Computed values

crystal	space group	theory	E_f [eV atom⁻¹]
Sc₄Rh₂CuGa	R3̄m, no. 166	r²SCAN	-0.74
Sr₂Mg₃AlSn₄	P4̄m2, no. 115	r²SCAN	-0.41
Co₂O₃	R3̄, no. 148	r2SCAN+U	-1.11
TlInBr3	P21/c	r2SCAN+rVV10	-0.91
Co₅Ni₆Rh	Cmmm, no. 65	r²SCAN	-0.01
SrPtF₅	C2/c, no. 15	r²SCAN	-2.58
Sr₂Au₆Ga	Fm3̄m, no. 225	r²SCAN	-0.58
ZnBeSi₂O₆	Ibam, no. 72	r²SCAN	-2.73
Li₄ZrIrO₆	C2, no. 5	r²SCAN	-2.22
CaSb	P-62m	r2SCAN+rVV10	-1.09
K₂NaVS₄	Pmn2₁, no. 31	r2SCAN+rVV10	-1.28
Sr2ZrWO6	P-1	r2SCAN+U	-3.14
Pd4Au5In	P-1	r²SCAN	-0.24
AgPdIrO6	P-31c	r²SCAN	-0.46
Zr₂Pd₃Au₂	C2/m, no. 12	r²SCAN	-0.76
Sc2IrCu	P4/mmm	r²SCAN	-0.71